PBEsol gives SrPd<sub>2</sub>Ga in P6<sub>3</sub>/mmc an E<sub>f</sub> of -0.7 eV/atom.
HSE06 predicts that ordered Ba<sub>0.5</sub>Sr<sub>0.5</sub>ZrAs<sub>2</sub>O<sub>8</sub> in C2/m has an E<sub>f</sub> of -2.3 eV/atom.
r²SCAN predicts that BiInO<sub>3</sub> in Pnma has an E<sub>f</sub> of -1.5 eV/atom.
r2SCAN+rVV10 predicts that ScNi<sub>2</sub>Pt<sub>2</sub>Au in Imm2 has an E<sub>f</sub> of -0.6 eV/atom.
SevenNet-l3i5 (machine-learned potential) predicts that an ultrathin sheet of ZrMoTe<sub>4</sub> in Cm (number of layers: 1) (remark: doubtful: it includes the strain energy of another functional's geometry) has an E<sub>f</sub> of -0.5 eV/atom.
MACE-MPA-0 (machine-learned potential) gives Al<sub>3</sub>Ga<sub>3</sub>PAs<sub>2</sub>Sb<sub>3</sub> in Cm an E<sub>f</sub> of -0.3 eV/atom.
PET-OMat-S (machine-learned potential) predicts that MgCo3Al2 in P4/mmm has an E<sub>f</sub> of -0.4 eV/atom.
optPBE-vdW predicts that Ag<sub>2</sub>AlBO<sub>4</sub> in I-4 (remark: doubtful: it includes the strain energy of another functional's geometry) has an E<sub>f</sub> of -1.9 eV/atom.
MACE-MPA-0 (machine-learned potential) gives SrZnO<sub>2</sub> in P3<sub>1</sub>21 an E<sub>f</sub> of -2.2 eV/atom.
PET-MAD-S 1.6 (machine-learned potential) predicts that ordered Sc<sub>3</sub>AsSe<sub>0.5</sub>S<sub>0.5</sub> in Pm has an E<sub>f</sub> of -1.4 eV/atom.
N12 gives HfTiSSe3 in Pm (remark: doubtful: it includes the strain energy of another functional's geometry) an E<sub>f</sub> of -1.2 eV/atom.
PBEsol predicts that LaYSc<sub>2</sub>Zn<sub>2</sub>In<sub>2</sub> in P-4m2 has an E<sub>f</sub> of -0.4 eV/atom.
r2SCAN+rVV10 gives ordered Sc<sub>0.1</sub>Ga<sub>0.1</sub>Al<sub>0.8</sub>N in C2/m (remark: doubtful: it includes the strain energy of another functional's geometry) an E<sub>f</sub> of -1.5 eV/atom.
SevenNet-l3i5 (machine-learned potential) predicts that Ba4Mg4AsP3O2 in Amm2 has an E<sub>f</sub> of -1.4 eV/atom.
r²SCAN gives PdRh<sub>2</sub>Se<sub>4</sub> in Fd-3m an E<sub>f</sub> of -0.5 eV/atom.
BEEF-vdW gives HfTa<sub>5</sub>Ag<sub>2</sub> in P-4m2 (remark: doubtful: it includes the strain energy of another functional's geometry) an E<sub>f</sub> of 0.3 eV/atom.